First-principles data

At the r²SCAN level, Cu16Ga15MoSe24S8 [P1] shows a compression modulus of 73 GPa.

At the r²SCAN level, Ag1 W31 [No. 225] shows a compression modulus of 313 GPa.